Calculated properties

DFT-LDA gives ordered Mg$_{0.25}$Hg$_{0.75}$S [No. 12] (remark: doubtful) a mean electron effective mass of 0.47 electron masses. r2SCAN meta-GGA gives GaBP2 [R3m] (+1% biaxial strain in the (0001) plane) a strain normal to the (0001) plane of -0.322 %. DFT (PBEsol) gives Ca2Bi2AlBO8 [Cm] a mean electronic relative permittivity of 4.496 and a long-wavelength refractive index (mean over directions) of 2.120. r2SCAN meta-GGA predicts that nickel disilicide [No. 58] (on the lattice of PtSi2) has a density of states within about 0.2 eV of the Fermi level of 0.381 states/eV per atom. r2SCAN meta-GGA predicts that Cd$_{2}$SnSeS$_{3}$ [No. 8] has a density of 4.458 g/cm³, a mean distance to the nearest neighbour of 2.466 Å, a lattice constant a of 8.389 Å, a lattice constant b of 8.496 Å, a lattice constant c of 6.807 Å and a β of the conventional cell of 127.2 °. DFT (PBEsol) predicts that LaPtAsO$_{6}$ [No. 149] has a volume of 12.9 Å³ per atom. mTASK predicts that In$_{2}$S$_{2}$Se [No. 71] has a hole mass (harmonic mean over directions) of 0.427 m_e. HSE06 hybrid DFT gives Cu$_{2}$GaBS$_{4}$ [No. 82] a calculated band gap of 3.10 eV. DFT (PBEsol) gives NaSbSe$_{2}$ [No. 166] (remark: without LO-TO splitting) a highest zone-center phonon frequency of 190 cm⁻¹. HSE06 hybrid DFT gives intermetallic La$_{3}$FeBi [No. 160] a volume of 29.2 Å³ per atom. DFT (PBEsol) gives red lead [No. 55] a formation energy of -1.04 eV per atom. In experiments on Pb3O4 (P42/mbc), the formation enthalpy is -719 kJ/mol (298 K). MACE-MPA-0 (machine-learned potential) predicts that intermetallic NbMo$_{4}$Pt$_{2}$Al [No. 115] has an elastic constant C44 of 58.17 GPa, a Poisson's ratio (Hill average) of 0.380, a longitudinal speed of sound in a polycrystal of 5.828 km/s, a transverse speed of sound in a polycrystal of 2.565 km/s and an elastic Debye temperature of 343.7 K. DFT (PBEsol) predicts that intermetallic LaTiPd$_{2}$Zn [No. 119] has a calculated band gap of 0.00 eV. r2SCAN meta-GGA predicts that YScIn2N4 [P4mm] (+2% biaxial strain in the (001) plane, other dimensions held) (remark: without LO-TO splitting) has a highest zone-center phonon frequency of 614 cm⁻¹. HSE06 hybrid DFT gives SrZn2AlGe [Fmm2] a calculated band gap of 0.00 eV. PET-MAD-S 1.6 (machine-learned potential) gives Nb2Ti2CN2 [Imm2] a shear modulus (Hill average) of 128.8 GPa, a Young's modulus (Hill average) of 326.2 GPa, a Poisson's ratio (Hill average) of 0.266, a longitudinal speed of sound in a polycrystal of 7.842 km/s, a transverse speed of sound in a polycrystal of 4.427 km/s and an elastic Debye temperature of 647.5 K. r2SCAN-L predicts that intermetallic Ca$_{2}$Pt$_{5}$AuAl$_{4}$ [No. 65] (remark: doubtful) has a density of states within about 0.4 eV of the Fermi level of 0.302 states/eV per atom. DFT-LDA gives CuAgCdGeS$_{2}$Te$_{2}$ [No. 1] a formation energy of -0.24 eV per atom. DFT (PBEsol) gives γ''-NbNi$_{3}$ (+2% uniaxial strain along [001], other dimensions held) (remark: without LO-TO splitting) a highest zone-center phonon frequency of 240 cm⁻¹. HSEsol predicts that intermetallic Mo$_{2}$NiGa [No. 216] (on the lattice of Fe2NiGa) has a net magnetic moment of 0.25 μB per atom. r2SCAN+SOC predicts that intermetallic ZnSc$_{2}$Au [No. 225] has a calculated band gap of 0.00 eV. r2SCAN meta-GGA predicts that intermetallic Fe$_{2}$Ni$_{2}$Al [No. 166] has a net magnetic moment of 1.32 μB per atom. rVV10 gives the aluminum bromide AlBr$_{2}$ [No. 12] (on the lattice of GaBr2) (remark: doubtful: it relaxed to a cell whose proportions differ from the given one's by over 8%) a lowest optical phonon at the zone centre (negative if imaginary) of 34.51 cm⁻¹. MACE-MPA-0 (machine-learned potential) gives CuZnHgBO4 [I-4] a lowest optical phonon at the zone centre (negative if imaginary) of -29.99 cm⁻¹.